Calculated properties

| Compound | Space group | Case | Theory | Remark | Result |
|---|---|---|---|---|---|
| Si(001)-2×1 surface without adsorbates | - | band of the Ge-Si stretch of SiH bonded to two Cl and Ge (mixed with the motion of the slab's own bonds; one mode per cell) at the reacting site after the step SiH2Cl2(g) → SiHCl2* + H* (at the two atoms of one dimer (bare Si and bare Ge)), slab model with a cell area of 2.4 nm² | rev-vdW-DF2 | the product may have lower forms | harmonic wavenumber 345 cm-1 |
| β-Si3N4(0001) with surface densities of 6.0 nm⁻² for NH2 and 6.0 nm⁻² for NH | - | band of the antisymmetric N-H stretch of hydrogen-bonded NH2 bonded to Si (the lower in wavenumber of 2 such; 3 modes per cell) at the reacting site after the step N-MoF5* + N2H4 → N-MoF4(NHNH2)* + HF (earlier: MoF6 binds at N-H and loses F as HF; one surface proton had also moved), slab model with a cell area of 1.5 nm² | DFT-PBEsol | such values missed their lab check in r2SCAN+rVV10; the product may have lower forms | harmonic wavenumber (intensity-weighted mean) 3447 cm-1 |
| alpha-quartz SiO2 | P3221, No. 154 | S–O defect pair (S_O–O_i), charge 0, C1 symmetry, local vibrational mode: the only one, mainly a stretch of Si-O, in a phonon gap | DFT (r2SCAN) | its lab check passed, but had no case like this | harmonic wavenumber 954 cm-1; harmonic wavenumber (¹⁸O in place of ¹⁶O at the defect's O) 922 cm-1; harmonic wavenumber (³⁰Si in place of ²⁸Si at a Si 1.63 Å from the defect's O) 946 cm-1 |
| otherwise H-covered Ge(110) | - | band of the rock of CH3 bonded to Si (mixed with the wag of SiH2 bonded to C and Ge; 2 modes per cell) at the reacting site after the step SiH3CH3(g) → SiH2CH3* + H* (at two bonded surface atoms (bare Ge and bare Ge)), 1.4 nm² cell | r2SCAN+rVV10 | the product may have lower forms | harmonic wavenumber (intensity-weighted mean) 861 cm-1; harmonic wavenumber with D in place of H 670 cm-1 |